Crystal	Space group	Method	Remark	Heat of formation [eV per atom]
Ca2Pt3Zn	R-3m, rhombohedral	r²SCAN+SOC	-	-0.95
Cl6RaSn	R-3, rhombohedral	DFT (PBEsol)	-	-1.60
TiIrAs	P-62m	DFT-LDA	doubtful: it includes the strain energy of another functional's geometry	-0.67
Ge2MoO6Si	R3, rhombohedral	rVV10	-	-1.81
GaRuTi	Imma, orthorhombic	hybrid DFT (HSE06)	doubtful: it includes the strain energy of another functional's geometry	-0.44
IrRh3	P4/mmm, tetragonal	DFT (PBEsol)	-	-0.01
Ag2Cu	P4/nmm, tetragonal	DFT (r2SCAN)	-	0.05
Bi2BrIS2	Pmm2, orthorhombic	r²SCAN+D4	-	-0.67